Simulation summary

formula	symmetry	theory	remark	energy of mixing from Ba2LaRuO6 and Ba2LaRuS6 in the Fm-3m structure [meV/atom]
Ba<sub>2</sub>LaRuS<sub>5</sub>O	I4mm, No. 107	r2SCAN+D3(BJ)-ATM	not the ground state; doubtful: it includes the strain energy of another functional's geometry	7.801
Ba2LaRuS2O4	I4/mmm	DFT-PBEsol	not the ground state; doubtful: the cell and its end members may not have kept one structure	112.9